First-principles data

When S solute at the Σ5(210)[001] STGB in fcc Rh (one solute atom per 0.81 nm²) is calculated with RPBE (remark: the same calculation in r2SCAN missed its lab check), the ΔE_seg for the most stable segregation site, bulk Rh substitutional reference (negative = attractive) is -1.66 eV.